## [Fe(NO3)(OH)(H2O)4] in water, octahedral, quintet, ligand bound by 1 O; ligand, in any protonation state: nitrate
B3LYP-D4/C-PCM with no outer waters results
bond length from Fe to the ligand's O: 2.262 Å
bond length from Fe to hydroxide: 1.938 Å
shortest bond length from Fe to water: 2.194 Å
longest bond length from Fe to water: 2.268 Å